Simulation summary

At the r2SCAN+rVV10 level, tetragonal HgSnAs<sub>2</sub> (#122) shows a compression modulus of 58 GPa.
According to r2SCAN, BaPdCd2 (Cmcm) has a compression modulus of 41 GPa.
At the r2SCAN level, CaCoSi2 (R-3m) shows a compression modulus of 95 GPa.
According to r2SCAN, hexagonal Sc<sub>3</sub>Ti<sub>2</sub>Pt<sub>3</sub> (#193) has a compression modulus of 126 GPa.
At the r2SCAN level, monoclinic CuTaO<sub>3</sub> (#12) shows a compression modulus of 82 GPa.
At the r2SCAN level, triclinic Li<sub>2</sub>GdAlNb<sub>20</sub>O<sub>32</sub> (#1) shows a compression modulus of 106 GPa.
At the r2SCAN+rVV10 level, triclinic CaLu<sub>2</sub>ZrSeS<sub>5</sub> (#1) shows a compression modulus of 47 GPa.
At the r2SCAN level, hexagonal MgTiS<sub>2</sub> (#194) shows a compression modulus of 79 GPa.
According to r2SCAN+rVV10, Hg3Cd2Be5Te10 (I-42d) has a compression modulus of 51 GPa.
At the r2SCAN level, monoclinic Ni<sub>35</sub>IrTe<sub>24</sub> (#6) shows a compression modulus of 78 GPa.
At the r2SCAN+D4 level, trigonal CdP<sub>2</sub>O<sub>6</sub>N<sub>2</sub>H<sub>6</sub> (#147) shows a compression modulus of 41 GPa.
According to r2SCAN+U, orthorhombic Co<sub>3</sub>O<sub>4</sub>(OH)<sub>2</sub> (#62) has a compression modulus of 167 GPa.